r²SCAN with HSE06 band edges gives GaP (100) covered by GdSi (remark: this method failed a lab check: a barrier's change between two contacts on one III–V crystal; this method failed a lab check: a barrier's change between two nitrides or other such compounds on Si or Ge; 4f levels left out) an n-type Schottky barrier height of 0.833 eV and a p-type Schottky barrier height of 1.40 eV. r²SCAN+rVV10 with HSE06 band edges predicts that hexagonal NiSb (10-11) on a monoclinic ZrO2 (111) substrate (remark: this method failed a lab check: a barrier's change between two metals on one substrate) has an n-type Schottky barrier height of 1.47 eV and a p-type Schottky barrier height of 3.73 eV. r²SCAN+rVV10 with HSE06 band edges gives bcc Na (100) on a cubic SrO (100) substrate (remark: this method failed a lab check: a barrier's change between two metals on one substrate) an n-type Schottky barrier height of 1.06 eV and a p-type Schottky barrier height of 3.71 eV. r²SCAN+rVV10 with HSE06 band edges gives fcc Pt (110) on a zircon-type HfSiO4 (101) substrate, coincidence cell 2 (remark: this method failed a lab check: a barrier's change between two metals on one substrate) an n-type Schottky barrier height of 4.45 eV and a p-type Schottky barrier height of 2.84 eV. r²SCAN+rVV10 with HSE06 band edges gives Fd-3m Pd13Te3(100) on Fm-3m MgO(100) (remark: this method failed a lab check: a barrier's change between two metals on one substrate) an n-type Schottky barrier height of 3.88 eV and a p-type Schottky barrier height of 2.82 eV. r²SCAN+rVV10 with HSE06 band edges predicts that cubic LaPt2 (111) on a cubic BaSe (100) substrate (remark: this method failed a lab check: a barrier's change between two metals on one substrate) has an n-type Schottky barrier height of 0.193 eV and a p-type Schottky barrier height of 2.47 eV. r²SCAN+rVV10 with HSE06 band edges predicts that body-centered tetragonal In (110) on a cubic BeSe (110) substrate, coincidence cell 2 (remark: this method failed a lab check: a barrier's change between two metals on one substrate) has an n-type Schottky barrier height of 1.66 eV and a p-type Schottky barrier height of 1.68 eV. r²SCAN+rVV10 with HSE06 band edges gives hexagonal Ti (10-10) on a cubic BaZrO3 (100) substrate (remark: this method failed a lab check: a barrier's change between two metals on one substrate) an n-type Schottky barrier height of 1.13 eV and a p-type Schottky barrier height of 3.55 eV. r²SCAN+rVV10 with HSE06 band edges gives body-centered tetragonal In (101) on a cubic CaS (100) substrate (remark: this method failed a lab check: a barrier's change between two metals on one substrate) an n-type Schottky barrier height of 1.09 eV and a p-type Schottky barrier height of 2.30 eV. r²SCAN with HSE06 band edges predicts that In2AsP (110) covered by Pb (remark: this method failed a lab check: a barrier's change between two contacts on one III–V crystal; this method failed a lab check: a barrier's change between two nitrides or other such compounds on Si or Ge) has an n-type Schottky barrier height of 0.156 eV and a p-type Schottky barrier height of 0.595 eV. r²SCAN with HSE06 band edges gives AlGaSb2 (110) covered by TiN (remark: this method failed a lab check: a barrier's change between two contacts on one III–V crystal; this method failed a lab check: a barrier's change between two nitrides or other such compounds on Si or Ge) an n-type Schottky barrier height of 0.580 eV and a p-type Schottky barrier height of 0.268 eV. r²SCAN+rVV10 with HSE06 band edges predicts that cubic MgAu (110) on a tetragonal CdZnTe2 (100) [zincblende (110)] substrate (remark: this method failed a lab check: a barrier's change between two metals on one substrate) has an n-type Schottky barrier height of 0.804 eV and a p-type Schottky barrier height of 0.725 eV. r²SCAN+rVV10 with HSE06 band edges predicts that I4/mmm In(110) on Pmc21 AlGaN2(100) [wurtzite (11-20)] (remark: this method failed a lab check: a barrier's change between two metals on one substrate) has an n-type Schottky barrier height of 1.76 eV and a p-type Schottky barrier height of 2.63 eV. r²SCAN with HSE06 band edges gives InAs (110) covered by NbC (remark: this method failed a lab check: a barrier's change between two contacts on one III–V crystal; this method failed a lab check: a barrier's change between two nitrides or other such compounds on Si or Ge) an n-type Schottky barrier height of -0.451 eV and a p-type Schottky barrier height of 0.700 eV. r²SCAN+rVV10 with HSE06 band edges predicts that cubic TiN (100) on a cubic BaF2 (111) substrate, coincidence cell 3 (remark: this method failed a lab check: a barrier's change between two metals on one substrate) has an n-type Schottky barrier height of 1.47 eV and a p-type Schottky barrier height of 7.37 eV. r²SCAN+rVV10 with HSE06 band edges gives hexagonal LaZn5 (10-10) on a cubic Ge (110) substrate (remark: this method failed a lab check: a barrier's change between two metals on one substrate) an n-type Schottky barrier height of 0.665 eV and a p-type Schottky barrier height of 0.00590 eV. r²SCAN+rVV10 with HSE06 band edges gives monolayer GaTe on Y(0001) (remark: the sheet didn't stay whole; this method failed a lab check: a barrier's change between two contacts, against spectra) an n-type Schottky barrier height of 1.01 eV and a p-type Schottky barrier height of 1.12 eV. r²SCAN+rVV10 with HSE06 band edges predicts that orthorhombic Co2Si (001) on a rhombohedral B (01-12) substrate, coincidence cell 2 (remark: this method failed a lab check: a barrier's change between two metals on one substrate) has an n-type Schottky barrier height of 1.35 eV and a p-type Schottky barrier height of 0.699 eV. r²SCAN+rVV10 with HSE06 band edges gives trigonal SiTe2 (01-11) on a cubic Li2Se (111) substrate, coincidence cell 2 (remark: this method failed a lab check: a barrier's change between two metals on one substrate) an n-type Schottky barrier height of 3.41 eV and a p-type Schottky barrier height of 0.265 eV. r²SCAN with HSE06 band edges gives AlAs (110) covered by Ag (remark: this method failed a lab check: a barrier's change between two contacts on one III–V crystal; this method failed a lab check: a barrier's change between two nitrides or other such compounds on Si or Ge) an n-type Schottky barrier height of 0.998 eV and a p-type Schottky barrier height of 0.994 eV. r²SCAN+rVV10 with HSE06 band edges predicts that monolayer SnSe/PtTe2 (remark: this method failed a lab check: a barrier's change between two contacts, against spectra) has an n-type Schottky barrier height of 0.941 eV and a p-type Schottky barrier height of 0.604 eV. r²SCAN+rVV10 with HSE06 band edges predicts that Pnnm NiSb2(101) on F-43m AlSb(110) (remark: this method failed a lab check: a barrier's change between two metals on one substrate) has an n-type Schottky barrier height of 1.05 eV and a p-type Schottky barrier height of 0.506 eV. r²SCAN+rVV10 with HSE06 band edges gives Fm-3m Ni(100) on Fm-3m NaCl(100) (remark: this method failed a lab check: a barrier's change between two metals on one substrate) an n-type Schottky barrier height of 2.07 eV and a p-type Schottky barrier height of 4.62 eV. r²SCAN with HSE06 band edges gives AlGaAs2 (110) covered by Pd2Si (remark: this method failed a lab check: a barrier's change between two contacts on one III–V crystal; this method failed a lab check: a barrier's change between two nitrides or other such compounds on Si or Ge) an n-type Schottky barrier height of 1.00 eV and a p-type Schottky barrier height of 0.737 eV.